Computed values

## ThRu3Si2 (P6/mmm), (20-21) surface
r²SCAN results
vacuum work function: 4.25 eV

## TiNb7 (#139)
LDA results
theoretical bandgap energy: 0.00 eV
lab value: Nb0.875Ti0.125 (alloy, Im-3m): band gap 0 eV (a metal, no gap)

## AgMg2AlSe4 (I-42m), (101) surface
r2SCAN+rVV10 results
surface energy per unit area: 0.64 J m⁻²

## cinnabar (mercury sulfide) (#154)
r2SCAN+D4 results
ρ_calc: 7.92 g/cm³
energy relative to competing phases: -152 meV atom⁻¹
lab value: density 8.12 g/cm³ (cinnabar, 293 K)

## (10-12)-oriented Y2ScN3 surface (#164), atoms: as cut
r²SCAN results
ionization energy (IE) calculated with a semilocal XC functional: 3.61 eV
semi-local DFT electron affinity (EA): 3.16 eV

## Tm4GeSe3 (I4/mmm)
r2SCAN+rVV10 results
ρ_calc: 9.01 g/cm³
energy relative to competing phases: -7 meV atom⁻¹
N(EF): 0.30 per eV per atom

## Ta3Ni2 (I4/mmm)
r2SCAN, harmonic results
min. optical phonon freq. at Γ (DFT-r2SCAN, neg. if imag.): 103 cm⁻¹
highest Γ-point phonon frequency without LO-TO splitting (r2SCAN): 222 cm⁻¹
minimum r2SCAN phonon frequency at cell-doubling zone-boundary points (negative if imaginary): 49 cm⁻¹
largest imaginary phonon frequency (r2SCAN, given as negative, 0 if none): 0 cm⁻¹
highest lattice vibrational frequency from the r2SCAN meta-GGA: 233 cm⁻¹
phonon DOS centroid (r2SCAN): 148 cm⁻¹

## (001)-oriented CaZn2AlSi surface (#44)
r²SCAN results
remark: on the Zn side of (001), next to Zn
DFT-r2SCAN reaction barrier for CH4 dissociation starting from the free molecule and clean surface: 1.223 eV
kinetic barrier to dissociation of surface-bound CH4 with the r2SCAN meta-GGA: 1.33 eV
transition-state energy ETS for dissociative adsorption of CH4 (r²SCAN): 1.22 eV

## ScRhO3 (#14)
r²SCAN results
ρ_calc: 6.22 g/cm³
energy relative to competing phases: 2 meV atom⁻¹
E_coh per atom: 5.97 eV/atom

## Al54PN53 (R3)
r²SCAN results
E_f: -1.59 eV/atom

## BaNi2F6 (#162)
r2SCAN+U results
K0: 72 GPa

## Ta7Mo (#65)
r²SCAN results
ρ_calc: 15.97 g/cm³
energy relative to competing phases: 17 meV atom⁻¹
E_coh per atom: 7.72 eV/atom
N(EF): 1.10 per eV per atom

## NaTi2Cl6 (#162)
r²SCAN results
E_f: -1.95 eV/atom

## tritin tetroxide (#14), Zn interstitial
the study of a defect in DD-RSH-CAM (with r2SCAN+rVV10's lattice and size correction) results
DD-RSH-CAM donor ionization energy: 1.05 eV
defect acceptor level above the VBM (DD-RSH-CAM): 2.72 eV
deepest defect level from the nearest band edge (DD-RSH-CAM): 1.05 eV

## Ga2SiS (#115)
HSE results
magnetic moment per atom: 0.00 μB per atom

## La3Ni3Cu (#63)
r²SCAN results
shear modulus of elasticity: 12 GPa
modulus of elasticity: 34 GPa